Simulation summary

Formula, Space group, Case, Theory, Remark, Result
Cd2OS, P3m1, at 2 GPa, r2SCAN, -, relative volume change -2.480 %
Y6Ge2TeSe3, No. 5, -, HSE06, -, theoretical energy gap 0.00 eV
Mg4TaPN6, Cm, -, LAK, -, directional harmonic mean hole mass ⟨1/mh*⟩⁻¹ 1.690 m₀
Al3NPAs, No. 156, +0.5% biaxial strain parallel to (11-20), PBEsol, without LO-TO splitting, highest phonon wavenumber at q = 0 (without LO–TO splitting) 658 cm⁻¹
MgCd2ZnTe4, No. 38, -, PET-OMat-S (machine-learned potential), -, bulk modulus B0 36 GPa
NaAlO2, No. 122, -, rVV10, -, atomic volume 12.5 A^3/atom
BeZn3S3Se, No. 160, -, SOGGA, -, effective mass of electrons 0.25 m₀
Cd2Zn2S3Se, No. 6, using the Mg2Zn2S3Se cell parameters, PBEsol, without LO-TO splitting, highest phonon wavenumber at q = 0 (without LO–TO splitting) 334 cm⁻¹
MoAg2Cu, No. 139, -, MACE-MPA-0 (machine-learned potential), -, formation energy 0.63 eV per atom
LiC, No. 71, -, PBEsol, -, lowest optical phonon frequency at Γ (imaginary shown as negative) 290.5 cm⁻¹
SrThBr6, No. 148, +2% biaxial strain parallel to (0001), PET-OMat-S+D3(BJ) (machine-learned potential), -, atomic volume 37.0 A^3/atom
Au5AgGa, P4/mmm, -, r2SCAN, -, 300 K lattice-scattering resistivity in the basal plane 7.354 μΩ·cm; ρph(300 K) along c 8.161 μΩ·cm; e-ph coupling constant 0.400; electronic mean free path ℓ at 300 K 14.25 nm